First-principles data

crystal; space group; case; functional; remark; result
zirconium mononitride; Fm-3m, No. 225; Cl_i, most stable site, Cl takes a site of N and pushes that atom out, Cl next to 4 N and 6 Zr, host N displaced off the lattice sites, Cl taken from HCl with release of H2; RPBE on rescaled r2SCAN geometries; "not checked against measurements; the small cell strains the interstitial, raising its energy"; "energy of solution ΔE_sol (ZPE not included) 7.54 eV; dissolution energy with r2SCAN zero-point correction 7.56 eV"
gas-phase dissociative ionization e⁻ + GaMe2(NHMe) → GaMe(NHMe) + CH3⁺ + 2 e⁻; -; -; PBE0-D3(BJ)//ωB97X-D3(BJ); not checked against measurements; thermochemical threshold at 0 K 13.17 eV
Si(100)-(2×1):H with H–Si–Si–H dimers; -; adsorbed product of the step Si-H* + CoCp2 → Si-Co(C5H5)* + CpH, adsorbed at an areal density of 0.85/nm²; r2SCAN on r2SCAN+rVV10 geometries; the product may have lower forms; vacuum level (VL) shift due to the adsorbate, referenced to the adsorbate-free surface -0.41 eV
amorphous phase of Al2SiO5; -; reaction Si-O + HF → Si-F + H-O of one molecule with one Si-O bond, at one 1.58 Å bond picked for a low transition state, with the attacked Si bonded to 4 O, and the leaving O to 1 Si and 1 Al at an angle of 142° to the bond, in the product; r2SCAN+rVV10; "a learned potential made the glass; other bonds change too; the attacked bond doesn't fully break"; "partial charge of the attacked silicon from Bader analysis 3.25 e; Bader charge of the leaving oxygen -1.55 e; Bader charge q of the F from the incoming molecule -0.89 e; Bader effective charge of the H atom that undergoes transfer 0.69 e"
ZnCl* → Zn* + Cl* on Cu(111); -; -; harmonic transition-state theory on optB88-vdW//rev-vdW-DF2; the same calculation in rev-vdW-DF2 missed its lab check on barriers; "log10 of the forward rate coefficient in s⁻¹ at 200 °C 9.8; log10 of the forward rate coefficient in s⁻¹ at 300 °C 10.2; log10 of the forward rate coefficient in s⁻¹ at 400 °C 10.5; lg(k_rev/s⁻¹) at 300 °C, site-normalised, unit coverages 12.1"
an isolated pair of neutral Ar and Mn atoms; -; lowest electronic state found, positive if the Mn end is positive; scalar-relativistic r2SCAN; -; "electric dipole moment at an internuclear distance of 0.2 Å -1.40 D; electric dipole moment at an internuclear distance of 0.25 Å -4.15 D; electric dipole moment at an internuclear distance of 0.3 Å -4.68 D; electric dipole moment at an internuclear distance of 0.35 Å -3.19 D; electric dipole moment at an internuclear distance of 0.4 Å -0.97 D; electric dipole moment at an internuclear distance of 0.45 Å -0.49 D"
electron-induced loss of a singly charged fluorine cation from gas-phase C2F4 leaving neutral C2F3 and 2 free electrons; -; parent molecule: tetrafluoroethylene; PBE0-D3(BJ)//ωB97X-D3(BJ); -; thermochemical threshold at 0 K 22.78 eV
free pair of neutral neon and potassium atoms; -; lowest-lying state found, measured from the free-atom dissociation limit; scalar-relativistic LDA; not checked against measurements; "interatomic potential at 0.125 Å 9658.1 eV; interatomic potential at 0.15 Å 7092.4 eV; interatomic potential at 0.2 Å 4136.4 eV; interatomic potential at 0.25 Å 2593.1 eV; interatomic potential at 0.3 Å 1731.3 eV; interatomic potential at 0.35 Å 1223.2 eV"
initially bare Ru(0001), after adsorbing 5.3 F per nm²; -; removal of one surface atom as Ru(g), 0.76 nm² cell; RPBE//r2SCAN+rVV10; "not checked against measurements; an upper bound"; E_removal (easiest site found, any ligands from the surface) 6.42 eV
gas-phase reaction SiH4 → SiH3 + H; -; -; PBE0-D3(BJ); not checked against measurements; "heat of reaction, ΔH, at 298 K 365.3 kJ/mol; entropy change of the reaction at 298 K and 1 bar 127 J/(mol K)"
SiO2(101) surface (α-cristobalite) bearing 4.9 OH/nm² as single silanols; -; "reaction O-SiH3* + O3 → O-SiH2(OOOH)* (oxidant's insertion; following O-H* + SiH3(NiPr2) → O-SiH3* + HNiPr2; the grafted Si is bonded to one O of the surface), slab model with a 1.63 nm² lateral cell"; HSE06-D3(BJ)//r2SCAN+rVV10; not checked against measurements; "E_ads before reaction (negative = bound) -0.22 eV; energy change on going from the separated reactants to the product -3.96 eV"
reaction ScCpCl* → Sc(Cp)* + Cl* on Al/Sc-terminated Al3Sc(111); -; -; harmonic transition-state theory on r2SCAN+rVV10//rev-vdW-DF2; "the same calculation in rev-vdW-DF2 missed its lab check on barriers; the saddle has no imaginary mode on a rigid slab"; "log10 of the forward rate coefficient in s⁻¹ at 200 °C 4.5; log10 of the forward rate coefficient in s⁻¹ at 300 °C 5.9; log10 of the forward rate coefficient in s⁻¹ at 400 °C 6.9; lg(k_rev/s⁻¹) at 300 °C, site-normalised, unit coverages 12.2"
amorphous In-Ga mixed oxide with a molar In-to-Ga ratio of 3:1; -; "In atom (neighbours O at 2.02, 2.10, 2.16, 2.21 and 2.28 Å; nearest metal In at 2.97 Å; 4.62 Å from the defect) at an O vacancy (charge +1; the missing O was bonded to 2 In and 1 Ga; nearest metals Ga at 1.8 Å, In at 2.5 Å, In at 2.6 Å, Ga at 2.9 Å and In at 3.6 Å)"; LAK on r2SCAN geometries; "a learned potential made the glass; it may ionize in a larger cell; this form is never the stable one in HSE06"; "site-projected s spin magnetisation (PAW sphere) 0.002 electrons; α minus β p-electron population in the atom's PAW sphere 0.000 electrons; on-site d spin population (PAW sphere) 0.000 electrons"
clean Rh(111) surface; -; "Si atom (in SiH; bonded to H, and to 3 Rh of the surface; one of 2 alike) of reacted Si2H6 (split into H2Si2 (on Rh) and 4 × H (on Rh)), adsorbed at an areal density of 1.01/nm²"; r2SCAN ΔSCF on r2SCAN+rVV10 geometries; "its lab check passed, but had no case like this; other products may be lower"; BE(Si 2p3/2) relative to the Fermi edge with single-line experimental calibration 99.24 eV
wolfram; Pm-3n, No. 223; Cu impurity; RPBE on r2SCAN geometries; the same calculation in r2SCAN missed its lab check on differences between solutes; equilibrium activation enthalpy of vacancy-assisted diffusion, with its most stable site as the zero of energy 6.17 eV
electron-impact fragmentation of PtBr2(CO)2 gas into the cation PtBr(CO)2⁺ and the atomic anion Br⁻; -; -; r2SCAN-D4//ωB97X-D3(BJ); not checked against measurements; thermochemical threshold at 0 K 7.98 eV